First-principles data

PBE+D3(BJ) gives Hf2SnS6 (space group P-3m1) an E_f of -1.31 eV/atom.